Calculated properties

[r2SCAN+rVV10] low-cristobalite SiO2(101) (single-silanol coverage: 4.9 nm⁻²), band of the Si-O stretch of OH bonded to Hf and Si (mixed with the torsion of OH bonded to Si; 2 modes per cell) at the reacting site before the step Hf-O-H* + HfCl4 → Hf-O-HfCl3* + HCl (earlier: HfCl4 binds at O-H and loses Cl as HCl, then H2O replaces the grafted group's Cl with OH, releasing HCl (three times)), cell area 1.6 nm² (remark: such values missed their lab check in r2SCAN+rVV10): harmonic wavenumber (intensity-weighted mean) = 843 cm-1, harmonic wavenumber with D in place of H = 779 cm-1
[GGA-PBEsol] hydroxylated monoclinic HfO2(-111) slab carrying 2.3 bridging and 2.3 terminal OH groups per square nanometer, band of the antisymmetric C-F stretch of CF bonded to C and two F (the lower in wavenumber of 2 such; one mode per cell) at the reacting site after the step OH* + CF3COOH → O2CCF3* + H2O, cell area 1.3 nm² (remark: such values missed their lab check in r2SCAN+rVV10; the product may have lower forms): harmonic wavenumber = 1111 cm-1
[rev-vdW-DF2] H-terminated Si(100)-(2×1) (one H per dimer atom), band of the bend of SiH bonded to three Si (10 modes per cell) at the reacting site before the step Si-H* + Hf(MeCp)2Me(OMe) → Si-Hf(MeCp)2(OMe)* + CH4, cell area 1.2 nm²: harmonic wavenumber (intensity-weighted mean) = 592 cm-1